First-principles data

Ra3Pb(SO4)4 (Pm); DFT-r2SCAN; formation energy: -2.20 eV/atom
CaAg5Zn7 (Imm2); DFT-r2SCAN; formation energy: -0.08 eV/atom
TeAt (C2/m); r²SCAN+rVV10; formation energy: -0.02 eV/atom
HoNi2Si2 (I4/mmm); DFT-r2SCAN; formation energy: -0.89 eV/atom
NiCr5O9 (P-3); r²SCAN+U; formation energy: -2.15 eV/atom
Li4GaTaO6 (C2); DFT-r2SCAN; formation energy: -2.51 eV/atom
Ca2InSn (P21/m); DFT-r2SCAN; formation energy: -0.68 eV/atom
K2PbCl4 (Pbam); r²SCAN+rVV10; formation energy: -1.94 eV/atom
PdAu8Al6 (R-3); DFT-r2SCAN; formation energy: -0.39 eV/atom
Sr2MgGa3Al4 (P-4m2); DFT-r2SCAN; formation energy: -0.35 eV/atom
Sr3Mn2AmO8 (Amm2); r²SCAN+U; formation energy: -2.79 eV/atom
Cu2HfS3 (P21/m); DFT-r2SCAN; formation energy: -1.03 eV/atom
CrMnRuSb (F-43m); DFT-r2SCAN; formation energy: -0.10 eV/atom
PdAg2Zn (P4/mmm); DFT-r2SCAN; formation energy: -0.20 eV/atom
Sc3Ta2NbC6 (C2/m); DFT-r2SCAN; formation energy: -0.80 eV/atom
BaMg2Ag2In2 (R-3m); DFT-r2SCAN; formation energy: -0.31 eV/atom